{"compound": "Sm7Rh3", "space_group": "No. 186", "method": "r2SCAN", "spin polarisation at Fermi level percent without 4f moments": 11}
{"compound": "ZrCl3 (zirconium trichloride)", "space_group": "No. 193", "method": "HSE06", "remark": "in its own antiferromagnetic order", "net moment [μB per atom]": 0.0}
{"compound": "CuCoZrS4", "space_group": "No. 74", "method": "HSE06 + spin-orbit coupling", "undoped carriers of each sign (600 K) [per cm³]": 1.3e+16, "undoped carriers of each sign (900 K) [per cm³]": 5.6e+17}
{"compound": "Pa-3 PdSb2(111) on Pmmn Cu3Al(100)", "method": "r2SCAN+rVV10", "remark": "the work of separation and contact potential missed their lab checks", "work of separation [J/m²]": 2.00, "contact potential [eV]": -0.32}